First-principles data

tetragonal TiAlN2 in #141, fluorine trapped by the titanium vacancy, F next to 2 Ti and 5 N and 1 Al, one Al atom moved from its own site to a site of Ti by PBEsol on rescaled r2SCAN geometries (remark: not checked against measurements; the lone vacancy reconstructs, with one Al atom moved from its own site to a site of Ti) -> binding energy of interstitial fluorine to the vacancy excluding ZPE (positive for attraction) 1.30 eV, vacancy trap binding energy for the fluorine interstitial (attraction positive, r2SCAN ZPVE included) 1.29 eV
InAl7N8 in Cm, W on Al's site, an ordered alloy, on the 4b site with 4 N neighbours at a mean 1.90 Å by HSE06 -> E_ZPL (electron capture, initial charge +2) 2.34 eV, reorganisation energy λ for electron capture by a centre of charge +2 0.79 eV, mean phonon energy ħω for electron capture at q = +2 93 meV, lower-bound estimate of the Huang–Rhys parameter S for electron trapping in charge state +2 8.5, configuration-coordinate crossing-point barrier for electron capture by the +2 charge state 0.76 eV, Eem (radiative e⁻ capture, initial charge +2) 1.55 eV